{"formula": "Co₅₀W₅₀ in the amorphous state", "case": "rapid quench from the liquid, moments initialised ferromagnetically", "xc": "r²SCAN on PBEsol geometries", "remark": "this functional tends to overestimate metals' moments; a learned potential made the glass", "mean size of an atom's magnetic moment [μB]": 0.45, "largest size of an atom's magnetic moment [μB]": 1.60}